Simulation summary

Within r²SCANh, F6FeMn in No. 15 is found to have a heat of formation of -2.82 eV atom⁻¹.
Within r2SCAN, BI4Tl in No. 141 is found to have a cell volume per atom of 42.4 Å^3/atom.
Within HSE06, B2CdO4 in No. 15 is found to have a magnetic moment of 0.00 μB per atom.
Within r2SCAN, Pd5Tl in P-62m is found to have a shear modulus G of 42 GPa and a modulus of elasticity of 117 GPa.